Simulation summary

Within DFT-LDA, the (001) surface of CuSr2O4 (I4/mmm) (6.0 Å thick film) is found to have a mean distance to the closest neighbouring atom of 2.076 angstrom, a slab thickness between the outermost nuclei of 3.783 angstrom and a minimum interatomic distance of 1.891 angstrom.
InAl5P3As3 (P1) was studied in GFN1-xTB (tight binding), where its volume per atom equals 22 Å^3/atom.